Compound, Space group, System, Method, "Near-Fermi-level density of states (DOS, window half-width ≈ 0.2 eV) [states/eV per atom]"
AgF2, P21/c, "sheet, 2 layers", PBE+D4, 0.631